{"compound": "TaMnCoAl", "space_group": "F-43m", "method": "SevenNet-0 (machine-learned potential)", "polycrystalline P-wave velocity [km s⁻¹]": 5.183, "transverse acoustic velocity vT in polycrystalline form [km s⁻¹]": 2.340, "Debye temperature ΘD from the average sound velocity [K]": 331.2}
{"compound": "Al4PAs2Sb", "space_group": "I-42m", "method": "DFT-PBE", "elastic stiffness coefficient c33 [GPa]": 100.4, "elastic stiffness coefficient c44 [GPa]": 50.10, "Poisson's ratio (Voigt–Reuss–Hill average)": 0.247, "theoretical Vickers hardness (Hv, empirical model) [GPa]": 5.918, "polycrystalline P-wave velocity [km s⁻¹]": 5.783, "transverse acoustic velocity vT in polycrystalline form [km s⁻¹]": 3.350}
{"compound": "HfZrSnS6", "space_group": "P3m1", "system": "+2% biaxial strain in the (0001) plane", "method": "HSE06@PBE", "computed VBM–CBM gap [eV]": 1.8}
{"compound": "ordered InGa0.5Al0.5Se3", "space_group": "P-6m2", "method": "DFT-PBE", "formation energy [eV per atom]": -0.5}